First-principles data

Formula & Symmetry & System & Theory & Remark & Surface energy γ [J/m^2] \\
\hline
MgZn$_2$N$_2$ (11-20) & P-3m1 & 8.3-Å-thick slab & PET-OMat-S (machine-learned potential) & - & 1.54 \\
fluorite-type platinum dialuminide (311) & - & 3.6-Å-thick slab & r2SCAN+SOC & doubtful: it includes the strain energy of another functional's geometry & 1.85 \\
Co$_5$Pd (110) & P4/mmm & 5.4-Å-thick slab & PBEsol & - & 2.59 \\
AlB2As3 & I-4m2 & (100) surface, 5.3 Å film & MACE-MPA-0 (machine-learned potential) & - & 0.66 \\
YPd$_2$Si$_2$ (100) & I4/mmm & 10.2-Å-thick slab & MS-PBEl & doubtful: it includes the strain energy of another functional's geometry & 1.62 \\
Ca$_2$Pd$_3$Sb$_2$ (100) & C2/m & 5.0-Å-thick slab & PET-MAD-S 1.6 (machine-learned potential) & - & 0.76 \\
UHg$_2$ (11-20) & P6/mmm & 5.1-Å-thick slab & HSE06 & doubtful: it includes the strain energy of another functional's geometry & 0.82 \\
Rh$_3$Cu$_4$ (110) & I4/mmm & 3.8-Å-thick slab & PET-OMat-S (machine-learned potential) & - & 1.96 \\
scandium monoselenide (11-20) & P-6m2 & 16.3-Å-thick slab & rev-vdW-DF2 & doubtful: it includes the strain energy of another functional's geometry & 1.02 \\
Ag4ZnIn2 & C2/m & (100) surface, 11.9 Å film & WC & doubtful: it includes the strain energy of another functional's geometry & 0.82 \\
CoPt2 & Cmcm & (001) surface, 3.8 Å film & PBEsol & - & 2.46 \\
tetragonal triuranium silicide (101) & - & 9.7-Å-thick slab & PBEsol+SOC & doubtful: it includes the strain energy of another functional's geometry & 1.97 \\
MgHgS2 & Pna21 & (100) surface, 3.5 Å film & r2SCAN & - & 0.33 \\
Ba2OsH6 & Fm-3m & (111) surface, 4.6 Å film & MACE-MPA-0 (machine-learned potential) & - & 0.37 \\
germanium dioxide (100) & Pnma & 9.7-Å-thick slab & PBEsol & - & 1.03 \\
SrZnOTe (100) & Cmc2$_1$ & 4.2-Å-thick slab & HSE06 & - & 0.46 \\
Co2CeGe2 & I4/mmm, #139 & (100)-oriented surface, thickness t = 8.0 Å & PBEsol & - & 1.68 \\
In$_2$AlNAs$_2$ (11-20) & P3m1 & 5.9-Å-thick slab & SG4 & doubtful: it includes the strain energy of another functional's geometry & 0.61 \\
Cu$_5$Zn$_2$Al (100) & I4/mmm & 5.6-Å-thick slab & r2SCAN & - & 1.58 \\
ZrPd$_2$Si$_2$ (010) & Cmc2$_1$ & 22.4-Å-thick slab & r2SCAN+D3(BJ)-ATM+SOC & doubtful: it includes the strain energy of another functional's geometry & 2.18 \\
HfNiGe & Pnma & (100) surface, 12.9 Å film & SG4 & doubtful: it includes the strain energy of another functional's geometry & 2.59 \\
MgSc$_2$Mn (110) & P4/mmm & 8.9-Å-thick slab & MACE-MPA-0 (machine-learned potential) & - & 1.03 \\
LiAgC$_2$ (11-20) & P-6m2 & 3.8-Å-thick slab & r2SCAN & - & 0.31 \\
CsHSe & P21/m & (110) surface, 10.8 Å film & PBEsol & - & 0.09 \\